rhombohedral Mo1 Se1 Te1 (space group R3m, no. 160), sheet, 1L nanosheet / r2SCAN (remark: doubtful: it includes the strain energy of another functional's geometry) / formation enthalpy: -0.5 eV/atom
trigonal C4 Hf1 Mo1 Si2 (space group P3m1, no. 156) / PBE / cell parameter a: 3.236 Å / cell parameter along the c axis: 11.02 Å
(11-20) rhombohedral Ge1 Pb4 Se1 Te4 surface (space group R3m, no. 160), d_slab = 4.4 Å / PBE / ionization potential: 4.6 eV
As3 Nb2 P1, (010) film, approximately 8 Å thick, indexed in the unit cell of the ordered structure / r2SCAN / vacuum work function: 4.5 eV
HfSiO4 (space group P-421m), (100) surface, 9.0 Å film / WC (remark: doubtful: it includes the strain energy of another functional's geometry) / surface formation energy: 0.6 J m-2
CrAu4 (space group I4/m), (110) surface, 4.6 Å film / PET-OMat-S (machine-learned potential) / surface formation energy: 1.0 J m-2
monoclinic Fe1 Pd1 Si2 (space group P2_1, no. 4) / PET-OMat-S (machine-learned potential) / formation enthalpy: -0.4 eV/atom
NaBi (space group P4/mmm) / PBE / density of states N(E) averaged over approximately EF ± 0.4 eV: 0.393 states/eV per atom